Simulation summary

* Co3Pd4(100) surface (C2/m, monoclinic), 5.2-Å-thick slab: DFT (PBEsol) (remark: doubtful: it includes the strain energy of another functional's geometry) surface formation energy 2.1 J/m²